Computed values

Compound & Case & Functional & Remark & Result \\
\hline
aqueous cleavage of the Si-Sb bond of SiH2(OH)-SbH2 (a cluster model of antimony-doped silicon) by F⁻ & extra explicit waters: 3, etchant: 1 M, mechanism: associative & ωB97M-V/SMD//B3LYP-D4 & this method missed its lab check & ΔG(separated reactants → reactant complex) at 25 °C 21.5 kJ/mol; Gibbs free energy of the first transition state (Si-F bond formation) relative to the separated reactants at 25 °C 41.6 kJ/mol; Gibbs free energy at 25 °C of adduct intermediate Int1 referenced to the infinitely separated reactants 15.0 kJ/mol; ΔG‡(TS2) with respect to the separated reactants for Si–Sb bond scission at 25 °C 25.2 kJ/mol; Gibbs free energy of the second intermediate (bond cleaved, new group on the central atom) relative to the separated reactants at 25 °C 4.4 kJ/mol; Gibbs free energy change at 25 °C from the isolated reactants to the third transition state (transfer of hydrogen) 23.0 kJ/mol \\
oxidative attack of HOCl on the Ge–Si bond of the GeH$_{2}$(SiH$_{3}$)–SiH$_{3}$ cluster model of SiGe in water & one-step oxidation, [etchant] = 1 M, 3 extra explicit H2O & r2SCAN-D4/SMD//B3LYP-D4 & this method missed its lab check & ΔG(separated reactants → reactant complex) at 25 °C 29.8 kJ/mol; Gibbs energy of the transition state relative to the separated reactants (Ge-O forms, Si-O forms, Ge-Si breaks, O-Cl breaks and H transfer, 25 °C) 67.2 kJ/mol; ΔG(separated reactants → product complex) at 25 °C -333.3 kJ/mol \\
breaking of the Y-O bond in a cluster model of Y$_{2}$O$_{3}$, Y(OH)$_{2}$(H$_{2}$O)-OY(OH)$_{2}$(H$_{2}$O), on reaction with OH⁻ in the aqueous phase & extra explicit H2O: 3, etchant: 1 mol/L, reaction type: hydrolysis & ωB97M-V/SMD//B3LYP-D4 & this method missed its lab check; includes the metal's uptake of water; the metal may hold too few waters; forms with a further bridge, which can be much lower, were left out & ΔG(separated reactants → reactant complex) at 25 °C -77.1 kJ/mol; ΔG(separated reactants → TS) at 25 °C for Y–O rupture -39.2 kJ/mol; ΔG(separated reactants → product complex) at 25 °C -41.7 kJ/mol \\
Si–F bond scission via acid hydrolysis with H$_{3}$O⁺(aq) in the post-halogen-etch silicon model cluster Si(SiH$_{3}$)$_{3}$–F & no further explicit waters, etchant at 1 mol/L, direct path with no adduct & ωB97M-V/SMD//B3LYP-D4 & this method missed its lab check; with so few waters the separated reactants lie too high, so the etchant seems too reactive & ΔG(separated reactants → reactant complex) at 25 °C 21.2 kJ/mol; ΔG(separated reactants → TS, 25 °C) for concerted Si–O formation, Si–F cleavage and H transfer 182.3 kJ/mol; ΔG(separated reactants → product complex) at 25 °C 69.7 kJ/mol \\
the aqueous cleavage of the Si-O bond of Si(OSiH3)(OH)F-OSiH3 (a cluster model of SiO2) by OH⁻ & 3 further explicit waters, etchant at 1 mol/L, associative path & PBE0-D3(BJ)/SMD//B3LYP-D4 & this method missed its lab check & ΔG(separated reactants → reactant complex) at 25 °C -28.0 kJ/mol; Gibbs free energy of the first transition state (Si-O bond formation) relative to the separated reactants at 25 °C 35.4 kJ/mol; Gibbs free energy change for forming the intermediate adduct from the separated reactants at 25 °C -19.5 kJ/mol; ΔG‡(TS2) with respect to the separated reactants for Si–O bond scission at 25 °C 13.8 kJ/mol; ΔG(separated reactants → product complex) at 25 °C -24.2 kJ/mol \\
aqueous cleavage of the Si-N bond of Si(SiH3)(NH2)2-NHSiH3 (a cluster model of silicon-rich nitride) by HF2⁻ & extra explicit waters: 3, etchant: 1 M, mechanism: associative & ωB97M-V/SMD//B3LYP-D4 & this method missed its lab check & ΔG(separated reactants → reactant complex) at 25 °C 30.0 kJ/mol; Gibbs free energy of the first transition state (Si-F bond formation) relative to the separated reactants at 25 °C 31.9 kJ/mol; Gibbs free energy at 25 °C of adduct intermediate Int1 referenced to the infinitely separated reactants -34.0 kJ/mol; ΔG‡(TS2) with respect to the separated reactants for Si–F bond formation at 25 °C 23.8 kJ/mol; Gibbs free energy change from the separated reactants to the second intermediate, an adduct, at 25 °C -1.9 kJ/mol; Gibbs free energy change at 25 °C from the isolated reactants to the third transition state (transfer of hydrogen) 24.1 kJ/mol \\
reaction Ge(GeH$_{3}$)$_{3}$-GeH$_{3}$ + H2O (Ge-Ge cleavage, aqueous, Ge cluster model) & in neat water with 3 additional explicit waters, direct route without adduct formation & PBE0-D3(BJ)/SMD//B3LYP-D4 & this method missed its lab check & ΔG(separated reactants → reactant complex) at 25 °C 18.7 kJ/mol; Gibbs energy of the first intermediate relative to the separated reactants (with the bond broken and a new group on the center, 25 °C) 161.2 kJ/mol; Gibbs free energy of the second intermediate (bond cleaved, new group on the central atom) relative to the separated reactants at 25 °C 161.4 kJ/mol; ΔG(separated reactants → product complex) at 25 °C 57.0 kJ/mol \\
the aqueous oxidation of the Si-Si bond of SiF-Si at a corner of a ten-atom cage cut from silicon and capped with H, as on a (111) face (a cluster model of silicon) by HO2⁻ & 3 further explicit waters, etchant at 1 mol/L, multistep oxidation & LC-ωPBE-D3(BJ)/SMD//B3LYP-D4 & this method missed its lab check & ΔG(separated reactants → reactant complex) at 25 °C 15.8 kJ/mol; Gibbs free energy of the first transition state (Si-O bond formation and H transfer) relative to the separated reactants at 25 °C 50.4 kJ/mol; Gibbs free energy at 25 °C of adduct intermediate Int1 referenced to the infinitely separated reactants -3.3 kJ/mol; Gibbs free energy of the second intermediate (bond cleaved, new group on the central atom) relative to the separated reactants at 25 °C 26.3 kJ/mol; Gibbs energy of the third transition state relative to the separated reactants (Si-O forms, O-O breaks and H transfer, 25 °C) 83.3 kJ/mol; ΔG(separated reactants → product complex) at 25 °C -492.6 kJ/mol \\
aqueous Si–N hydrolysis of the SiF$_{3}$-N(SiH$_{3}$)$_{2}$ cluster model of SiN_x with water as the attacking species & microsolvated by 3 additional waters, in pure water, associative channel & DLPNO-CCSD(T)/CBS//B3LYP-D4 plus ωB97M-V/SMD solvation & this method missed its lab check & ΔG(separated reactants → reactant complex) at 25 °C 29.5 kJ/mol; Gibbs free energy at 25 °C of adduct intermediate Int1 referenced to the infinitely separated reactants 20.3 kJ/mol; Gibbs free energy of the second transition state (H transfer) relative to the separated reactants at 25 °C 45.9 kJ/mol; Gibbs free energy change from the separated reactants to the second intermediate, an adduct, at 25 °C 7.9 kJ/mol; G(TS3, Si-N breaking) − ΣG(isolated reactants) at 25 °C 18.6 kJ/mol; ΔG(separated reactants → product complex) at 25 °C -13.9 kJ/mol \\
aqueous cleavage of the Si-O bond of Si(OH)3-OH by HF with HCl & microsolvated by 3 additional H2O, c(preassociated etchant) = 1 mol/L, associative path & r2SCAN-D4/SMD//B3LYP-D4 & this method missed its lab check & ΔG(separated reactants → reactant complex) at 25 °C 6.4 kJ/mol; Gibbs free energy of the first transition state (Si-F bond formation and H transfer) relative to the separated reactants at 25 °C 52.6 kJ/mol; Gibbs free energy at 25 °C of adduct intermediate Int1 referenced to the infinitely separated reactants 26.9 kJ/mol; free energy of the second transition state (2 hydrogen transfers) with respect to the isolated reactants at 25 °C 31.5 kJ/mol; Gibbs free energy change from the separated reactants to the second intermediate, an adduct, at 25 °C 17.3 kJ/mol; ΔG(separated reactants → adduct IM3) at 25 °C 14.7 kJ/mol \\
the aqueous oxidation of the Si-Si bond of SiH2(SiH3)-SiH3 (a cluster model of silicon) by H2SO5 & 3 further explicit waters, etchant at 1 mol/L, its parts already together, one-step oxidation & ωB97M-V/SMD//B3LYP-D4 & this method missed its lab check & ΔG(separated reactants → reactant complex) at 25 °C 31.6 kJ/mol; Gibbs energy of the transition state relative to the separated reactants (2 Si-O bonds form, Si-Si breaks, O-O breaks and 2 H transfers, 25 °C) 135.1 kJ/mol; ΔG(separated reactants → product complex) at 25 °C -470.1 kJ/mol \\
aqueous oxidation of the Si-H bond of Si(OH)-H on an edge of a ten-atom cage cut from silicon and capped with H, as on a (100) face (a cluster model of silicon) by H2O2 & 3 additional explicit water molecules, 1 M etchant, stepwise oxidation & LC-ωPBE-D3(BJ)/SMD//B3LYP-D4 & this method missed its lab check & ΔG(separated reactants → reactant complex) at 25 °C 23.3 kJ/mol; Gibbs free energy change for forming the intermediate adduct from the separated reactants at 25 °C 78.6 kJ/mol; relative Gibbs energy of TS2 at 25 °C (forming H-O, breaking Si-H and O-O, transferring H, separated reactants = 0) 139.0 kJ/mol; ΔG(separated reactants → product complex) at 25 °C -421.5 kJ/mol \\
combined attack of HF and H$_{3}$O⁺ on a Si(OSiH$_{3}$)(OH)$_{2}$-OSiH$_{3}$ cluster representing SiO$_{2}$ with Si–O bond rupture in aqueous medium & microsolvated by 3 additional H2O, c(preassociated etchant) = 1 mol/L, associative path & LC-ωPBE-D3(BJ)/SMD//B3LYP-D4 & this method missed its lab check & ΔG(separated reactants → reactant complex) at 25 °C 33.6 kJ/mol; free energy of activation from the separated reactants to the first transition state at 25 °C (Si–F bond formation with 3 hydrogen transfers) 72.7 kJ/mol; Gibbs free energy at 25 °C of adduct intermediate Int1 referenced to the infinitely separated reactants 26.5 kJ/mol; Gibbs free energy of the second transition state (H transfer) relative to the separated reactants at 25 °C 55.7 kJ/mol; Gibbs free energy change from the separated reactants to the second intermediate, an adduct, at 25 °C 49.2 kJ/mol; Gibbs free energy change at 25 °C from the isolated reactants to the third transition state (transfer of hydrogen) 49.8 kJ/mol \\
breaking of the Sn-O bond in a cluster model of SnO$_{2}$, Sn(OH)$_{3}$-OSn(OH)$_{3}$, on reaction with OH⁻ in the aqueous phase & extra explicit H2O: 2, etchant: 1 mol/L, reaction type: hydrolysis & ωB97M-V/C-PCM//B3LYP-D4 & this method missed its lab check; includes the metal's uptake of water; the metal may hold too few waters; forms with a further bridge, which can be much lower, were left out & ΔG(separated reactants → reactant complex) at 25 °C -165.1 kJ/mol; ΔG(separated reactants → TS) at 25 °C for Sn–O rupture -115.4 kJ/mol; ΔG(separated reactants → product complex) at 25 °C -122.0 kJ/mol \\
Si–Si bond-breaking reaction of HF$_{2}$⁻ with SiH$_{3}$-SiH$_{3}$, a cluster model for silicon, in water & extra explicit waters: 3, etchant: 1 M, mechanism: associative & ωB97M-V/SMD//B3LYP-D4 & this method missed its lab check & ΔG(separated reactants → reactant complex) at 25 °C 27.3 kJ/mol; free energy of activation from the separated reactants to the first transition state at 25 °C (Si–F bond formation with 2 hydrogen transfers) 67.6 kJ/mol; Gibbs free energy at 25 °C of adduct intermediate Int1 referenced to the infinitely separated reactants 59.1 kJ/mol; Gibbs free energy of the second intermediate (bond cleaved, new group on the central atom) relative to the separated reactants at 25 °C 88.8 kJ/mol; relative Gibbs energy of IM3 at 25 °C (bond broken, new group bound to the center, separated reactants = 0) 86.6 kJ/mol; ΔG(separated reactants → product complex) at 25 °C -82.7 kJ/mol \\
reaction Si(GeH$_{3}$)$_{2}$(OH)-H + F⁻ (Si-H cleavage, aqueous, SiGe cluster model) & extra explicit waters: 3, etchant: 1 M, mechanism: associative & r2SCAN-D4/SMD//B3LYP-D4 & this method missed its lab check & ΔG(separated reactants → reactant complex) at 25 °C 13.2 kJ/mol; Gibbs free energy of the first transition state (Si-F bond formation) relative to the separated reactants at 25 °C 36.6 kJ/mol; Gibbs free energy at 25 °C of adduct intermediate Int1 referenced to the infinitely separated reactants 25.6 kJ/mol; Gibbs free energy of the second intermediate (bond cleaved, new group on the central atom) relative to the separated reactants at 25 °C 74.9 kJ/mol; ΔG(separated reactants → product complex) at 25 °C -52.8 kJ/mol \\
aqueous cleavage of the Si-O bond of Si(OH)2-O in the ring Si(OH)2O(Si(OH)2O) (a cluster model of strained SiO2) by OH⁻ & extra explicit waters: 3, etchant: 1 M, mechanism: associative & DLPNO-CCSD(T)/CBS//B3LYP-D4 plus ωB97M-V/SMD solvation & this method missed its lab check & ΔG(separated reactants → reactant complex) at 25 °C -38.8 kJ/mol; free energy of activation from the separated reactants to the first transition state at 25 °C (Si–O bond formation with 2 hydrogen transfers) 10.3 kJ/mol; Gibbs free energy change for forming the intermediate adduct from the separated reactants at 25 °C -63.0 kJ/mol; ΔG‡(TS2) with respect to the separated reactants for Si–O bond scission at 25 °C -59.4 kJ/mol; ΔG(separated reactants → product complex) at 25 °C -113.1 kJ/mol \\
the aqueous cleavage of the Ti-O bond of TiF3-OTi(OH)3 (a cluster model of TiO2) by H3PO4 & 3 further explicit waters, etchant at 1 mol/L, a path on which the metal first binds the new group & ωB97M-V/SMD//B3LYP-D4 & this method missed its lab check; includes the metal's uptake of water; the metal may hold too few waters; forms with a further bridge, which can be much lower, were left out & ΔG(separated reactants → reactant complex) at 25 °C -8.3 kJ/mol; Gibbs free energy of the first transition state (Ti-O bond formation and H transfer) relative to the separated reactants at 25 °C 4.0 kJ/mol; ΔG of the first intermediate (bond unbroken, new non-aqua ligand on the metal) vs. separated reactants at 25 °C -30.0 kJ/mol; Gibbs free energy of the second transition state (H transfer) relative to the separated reactants at 25 °C -17.0 kJ/mol; G$_{rel}$ of intermediate 2 after coordination of a new non-water ligand to the metal and before bond cleavage (25 °C, reference: separated reactants) -23.0 kJ/mol; G(TS3, Ti-O breaking) − ΣG(isolated reactants) at 25 °C 7.2 kJ/mol \\
aqueous cleavage of the Si-O bond of Si(CH3)-O at a corner of the cage Si4O6, whose other corners bear H (a cluster model of a low-k organosilicate) by acid hydrolysis with H3O⁺ & 1 M etchant, +3 explicit H2O, direct reaction, no adduct formed & PBE0-D3(BJ)/SMD//B3LYP-D4 & this method missed its lab check; probably too high, as the hydronium must stay beside the bond & ΔG(separated reactants → reactant complex) at 25 °C 28.2 kJ/mol; Gibbs free energy of the transition state (Si–O formation, Si–O cleavage and 2 H transfers) relative to the separated reactants at 25 °C 77.0 kJ/mol; ΔG(separated reactants → product complex) at 25 °C -24.6 kJ/mol \\
reaction of NH$_{3}$ with Si(OSiH$_{3}$)$_{2}$(OH)–OSiH$_{3}$ (model compound for SiO$_{2}$) that cleaves the Si–O linkage in aqueous solution & extra explicit waters: 3, etchant: 1 M, mechanism: associative & PBE0-D3(BJ)/SMD//B3LYP-D4 & this method missed its lab check & ΔG(separated reactants → reactant complex) at 25 °C 3.4 kJ/mol; Gibbs free energy of the first transition state (Si-N bond formation) relative to the separated reactants at 25 °C 61.3 kJ/mol; Gibbs free energy at 25 °C of adduct intermediate Int1 referenced to the infinitely separated reactants 46.4 kJ/mol; ΔG‡(TS2) with respect to the separated reactants for Si–O bond formation at 25 °C 89.3 kJ/mol; Gibbs free energy change from the separated reactants to the second intermediate, an adduct, at 25 °C 83.7 kJ/mol; Gibbs free energy of TS3 (2 H transfers) relative to the separated reactants at 25 °C 112.4 kJ/mol \\
the aqueous cleavage of the Si-Ge bond of SiH(GeH3)F-GeH3 (a cluster model of SiGe) by F⁻ & 3 further explicit waters, etchant at 1 mol/L, associative path & ωB97M-V/C-PCM//B3LYP-D4 & this method missed its lab check & ΔG(separated reactants → reactant complex) at 25 °C 32.4 kJ/mol; Gibbs free energy at 25 °C of adduct intermediate Int1 referenced to the infinitely separated reactants -3.6 kJ/mol; ΔG‡(TS2) with respect to the separated reactants for Si–Ge bond scission at 25 °C 26.0 kJ/mol; Gibbs free energy of the second intermediate (bond cleaved, new group on the central atom) relative to the separated reactants at 25 °C 19.8 kJ/mol; relative Gibbs energy of IM3 at 25 °C (bond broken, new group bound to the center, separated reactants = 0) 21.8 kJ/mol; G(TS4) − G(separated reactants) for H transfer at 25 °C 20.1 kJ/mol \\
aqueous cleavage of the Si-H bond of Si(OH)-H on an edge of a ten-atom cage cut from silicon and capped with H, as on a (100) face (a cluster model of silicon) by OH⁻ & extra explicit waters: 3, etchant: 1 M, mechanism: associative & PBE0-D3(BJ)/SMD//B3LYP-D4 & this method missed its lab check & ΔG(separated reactants → reactant complex) at 25 °C -20.9 kJ/mol; Gibbs free energy of the first transition state (Si-O bond formation) relative to the separated reactants at 25 °C 50.8 kJ/mol; Gibbs free energy change for forming the intermediate adduct from the separated reactants at 25 °C 6.6 kJ/mol; ΔG‡ of TS2 measured from the separated reactants at 25 °C (Si–H scission and 2 H transfers) 40.0 kJ/mol; ΔG(separated reactants → product complex) at 25 °C -79.0 kJ/mol \\
the aqueous cleavage of the Ga-O bond of Ga(OH)2(H2O)-OSn(OH)3 (a cluster model of an oxide of In, Ga, Zn or Sn, such as IGZO or ITO) by acid hydrolysis with H3O⁺ & 3 further explicit waters, etchant at 1 mol/L, hydrolysis & ωB97M-V/SMD//B3LYP-D4 & this method missed its lab check; includes the metal's uptake of water; the metal may hold too few waters; forms with a further bridge, which can be much lower, were left out & ΔG(separated reactants → reactant complex) at 25 °C -68.3 kJ/mol; ΔG(separated reactants → TS) at 25 °C for Ga–O rupture -14.5 kJ/mol; ΔG(separated reactants → product complex) at 25 °C -37.1 kJ/mol \\
HF-induced Si–Si bond scission in the silicon model cluster Si(SiH$_{3}$)F$_{2}$–SiH$_{3}$ in the aqueous phase & 1 further explicit water, etchant at 1 mol/L, direct path with no adduct & ωB97M-V/C-PCM//B3LYP-D4 & this method missed its lab check & ΔG(separated reactants → reactant complex) at 25 °C 25.2 kJ/mol; ΔG$_{TS}$ vs. isolated reactants (Si–F formation + Si–Si scission + 2 H transfers, T = 25 °C) 137.0 kJ/mol; ΔG(separated reactants → product complex) at 25 °C -106.9 kJ/mol \\